Within PBE, Ga2Pt2TiSr [Imm2, orthorhombic] (at 2 GPa) is found to have a longest Sr–X distance (X = first-shell neighbor) of 3.805 Å and a relative change in volume ΔV/V0 of -2.319 %.
BiSrO2I [Cmcm, orthorhombic] (-1.5% uniaxial strain along [100]) was studied in PBEsol, where its longest Sr–X distance (X = first-shell neighbor) equals 2.457 Å and its average transverse strain equals 0.428 %.
Within PBEsol, Cu3Sr2O5 [Immm, orthorhombic] (-1% biaxial strain in the (100) plane) is found to have a longest Sr–X distance (X = first-shell neighbor) of 2.702 Å and an out-of-plane strain normal to (100) of 0.939 %.
Within PBEsol, ordered SrCuSi0.5Ge0.5 [Pmm2, orthorhombic] (-1% biaxial strain in the (001) plane) is found to have a longest Sr–X distance (X = first-shell neighbor) of 3.365 Å and an out-of-plane strain normal to (001) of 0.965 %.
ZrAl6SrO12 [C2, monoclinic] (-3% biaxial strain in the (100) plane) was studied in PBE, where its longest Sr–X distance (X = first-shell neighbor) equals 2.393 Å and its out-of-plane strain normal to (100) equals 1.717 %.
Within PBE, SrAg2Hg [Cmcm] (+2.4% uniaxial strain along [001]) is found to have a longest Sr–X distance (X = first-shell neighbor) of 4.217 Å and an average transverse strain of -0.896 %.
Within PBE, Sr2Zr2OSe5 [Amm2] (at 4.5 GPa) is found to have a longest Sr–X distance (X = first-shell neighbor) of 3.513 Å and a relative change in volume ΔV/V0 of -11.23 %.
CrB-type SrSi [Cmcm] was studied in PBE, where its longest Sr–X distance (X = first-shell neighbor) equals 4.047 Å.
Ni4ZrSrP4 [C2/m, monoclinic] (-1% biaxial strain in the (100) plane) was studied in PBEsol, where its longest Sr–X distance (X = first-shell neighbor) equals 3.056 Å and its out-of-plane strain normal to (100) equals 0.853 %.
Within PBEsol, Ti3SrBa2O9 [Amm2, orthorhombic] (+2.4% biaxial strain in the (001) plane) is found to have a longest Sr–X distance (X = first-shell neighbor) of 2.878 Å and an out-of-plane strain normal to (001) of -1.182 %.